PET-OMat-S (machine-learned potential) predicts that BaAu3Ni2 (P6/mmm) has a lowest zone-centre optic mode frequency (negative when imaginary) of 64.39 cm-1.
PET-OMat-S (machine-learned potential) gives ordered CaS₀.₈Se₀.₂ (#12) a lowest zone-centre optic mode frequency (negative when imaginary) of 99.57 cm-1.
MACE-MPA-0 (machine-learned potential) predicts that Hf₂Nb₃CrN₆ (#156) has a lowest zone-centre optic mode frequency (negative when imaginary) of 70.87 cm-1.
SevenNet-l3i5 (machine-learned potential) predicts that Cd6S2SeTe3 (P3m1) has a lowest zone-centre optic mode frequency (negative when imaginary) of 19.22 cm-1.
MACE-MPA-0 (machine-learned potential) gives Y3NbO7 (Pnma) a lowest zone-centre optic mode frequency (negative when imaginary) of 47.38 cm-1.
PET-MAD-S 1.6 (machine-learned potential) predicts that ordered Sr₂Li₂As₀.₅P₀.₅Bi (#187) has a lowest zone-centre optic mode frequency (negative when imaginary) of 38.78 cm-1.
PET-OMat-S (machine-learned potential) gives YCo₂Sb₂ (#139) a lowest zone-centre optic mode frequency (negative when imaginary) of 52.43 cm-1.
r2SCAN meta-GGA gives LiNbIrTl (#216) a lowest zone-centre optic mode frequency (negative when imaginary) of 146.1 cm-1.
MACE-MPA-0+D3(BJ) (machine-learned potential) gives C₁₀H₁₀Br₄ (#14) (at p = 2 GPa) a lowest zone-centre optic mode frequency (negative when imaginary) of 26.79 cm-1.
DFT-LDA gives ScBiTe (#129) a lowest zone-centre optic mode frequency (negative when imaginary) of 39.55 cm-1.
MACE-MPA-0 (machine-learned potential) predicts that CaZnO₂ (#59) has a lowest zone-centre optic mode frequency (negative when imaginary) of -139.6 cm-1.
MACE-MPA-0 (machine-learned potential) predicts that InCuS (R-3m) has a lowest zone-centre optic mode frequency (negative when imaginary) of -53.29 cm-1.